crystal & symmetry & theory & incompressibility [GPa] \\
\hline
monoclinic intermetallic RhCo & C2/m & MACE-MPA-0 (machine-learned potential) & 220 \\
CuAg3Zn2Si2Te8 & C2 & SevenNet-l3i5 (machine-learned potential) & 39 \\
CsKPdH6 & F-43m & r²SCAN & 14 \\
tetragonal intermetallic Fe8Ga & I4/mmm & GGA-PBEsol & 187 \\